First-principles data

NiSe [P-3m1], sheet, 1 layer by DFT (LDA) => D(E) averaged from about 0.2 eV below to about 0.2 eV above E_F 0.731 states/eV per atom